According to HSE06 + one-dimensional multiphonon theory, arsenic replacing oxygen in bixbyite indium oxide in Ia-3, No. 206 (total spin moment of 0 μB in the +3 charge state and 1 μB in the +2 charge state, with a metastable structure in the +3 charge state) (remark: it has rearranged away from the named sites; a lower electronic state was found; one charge is never the lowest (negative U); one vibration describes it poorly; from an extrapolated curve; other routes probably dominate; such values missed their lab check badly, and real capture can be far faster) has a direct MPE electron capture cross section at room temperature (initial charge +3) of 2.5e-22 cm², a direct MPE electron capture cross section at 450 K (initial charge +3) of 8.8e-20 cm², a nonradiative electron capture coefficient at room temperature, direct multiphonon emission, for a center initially in charge state +3 of 6.4e-15 cm³/s and a thermal activation energy of σn near 300 K, electron capture at q = +3 of 0.45 eV.
According to DD-r2SCAN + one-dimensional multiphonon theory with HSE06 coupling, a complex of oxygen replacing carbon and a carbon-site vacancy in 4H-silicon carbide in P63mc, No. 186 (C(h) and C(k) sites, total magnetization 0 μ_B (q = +2) and 1 μ_B (q = +1)) (remark: from an extrapolated curve; other routes probably dominate; such values missed their lab check badly, and real capture can be far faster) has a direct MPE electron capture cross section at room temperature (initial charge +2) of 1.7e-23 cm².
At the r2SCAN + one-dimensional multiphonon theory with HSE06 coupling level, Na on Ga's site in beta-Ga2O3 in C2/m (on the Ga site with 6 O neighbours at a mean 2.00 Å, net spin 1 μB at charge -1 and 0 μB at charge -2) (remark: the host also self-traps holes; from an extrapolated curve; near or past the s-wave limit, so it only shows fast capture; such values missed their lab check badly, and real capture can be far faster) shows a hole-capture cross section of the -2 charge state at room temperature, direct multiphonon process of 9e-14 cm².
According to HISS + one-dimensional multiphonon theory with HSE06 coupling, O on N's site next to interstitial O in β-Si3N4 in P63/m (on the N site with 3 Si neighbours at a mean 1.74 Å, net spin 1 μB at charge -2 and 0 μB at charge -3) (remark: one charge is never the lowest (negative U); one vibration describes it poorly; the repulsion is overstated; depends on where the coupling is taken; such values missed their lab check badly, and real capture can be far faster) has a direct MPE electron capture cross section at room temperature (initial charge -2) of 6.4e-24 cm².
At the HISS + one-dimensional multiphonon theory with HSE06 coupling level, osmium replacing aluminum in wurtzite aluminum nitride in P63mc, No. 186 (spin magnetic moments of 0 and 1 μB in charge states +1 and 0, respectively) (remark: from an extrapolated curve; other routes probably dominate; such values missed their lab check badly, and real capture can be far faster) shows a direct MPE electron capture cross section at room temperature (initial charge +1) of 3.1e-23 cm².
According to HISS + one-dimensional multiphonon theory with HSE06 coupling, fluorine replacing oxygen in quartz-type germanium dioxide (spin magnetic moments of 0 and 1 μB in charge states +1 and 0, respectively) (remark: one charge is never the lowest (negative U); one vibration describes it poorly; from an extrapolated curve; other routes probably dominate; near or past the s-wave limit, so it only shows fast capture; such values missed their lab check badly, and real capture can be far faster) has a direct MPE electron capture cross section at room temperature (initial charge +1) of 6.1e-14 cm².
According to DD-r2SCAN + one-dimensional multiphonon theory with HSE06 coupling, a complex of silicon replacing aluminum and hydrogen at an interstitial site in corundum (alumina) (total spin moment of 1 μB in the +1 charge state and 0 μB in the 0 charge state, with a metastable structure in the +1 charge state) (remark: one charge is never the lowest (negative U); other routes probably dominate; such values missed their lab check badly, and real capture can be far faster) has a direct MPE electron capture cross section at room temperature (initial charge +1) of 2e-16 cm².
According to HISS + one-dimensional multiphonon theory with HSE06 coupling, interstitial C in monoclinic ZrO2 in P21/c (net spin 1 μB at charge -3 and 0 μB at charge -4, in a metastable form at charge -3) (remark: one charge is never the lowest (negative U); the same atoms are lower as another defect; the repulsion is overstated; depends on where the coupling is taken; such values missed their lab check badly, and real capture can be far faster) has a direct MPE electron capture cross section at room temperature (initial charge -3) of 1.8e-20 cm².